Computed values

[HISS] hexagonal BaRh3Ge2 (space group P6/mmm, no. 191), substitutional Sr on the Ba site (Sr_Ba), 1 in every 6 substituted: density of states within about 0.4 eV of the Fermi energy = 0.256 states/eV per atom
[DFT-LDA] orthorhombic MnFe4 (space group Fmmm, no. 69), (001) surface plane, 9.9 Å slab: calculated Eg = 0.0 eV
[r2SCAN meta-GGA] orthorhombic K7NbAs4 (space group Pmn2_1, no. 31), neutral K vacancy (V_K) (3-fold site), 24-atom supercell, referenced to the pure elements: defect formation enthalpy ΔHf = 1.4 eV
[HSE12] orthorhombic HfMoO4 (space group Cmmm, no. 65), (100) surface plane, 6.7 Å slab: maximum atom-resolved spin moment = 1.167 μ_B
[r²SCAN+SOC] SrPd2In (space group P63/mmc), (10-10) surface, 7.9 Å film (remark: doubtful: it includes the strain energy of another functional's geometry): surface energy per unit area = 1.1 J m⁻²
[r²SCAN+D3(BJ)] orthorhombic InAlS3 (space group Cmc2_1, no. 36), nanosheet, 2 layers thick: IP = 7.2 eV
[PBEsol+DMFT] monoclinic Mg4Mn3CdS4Te4 (space group Cm, no. 8): largest long-lived d-shell local moment in the paramagnetic state = 4.832 μ_B, maximum equal-time d-shell moment = 4.850 μ_B
[r2SCAN meta-GGA] Ta3Nb2CN4 (space group P3m1): a-axis length = 2.966 Å, c-axis lattice parameter = 14.38 Å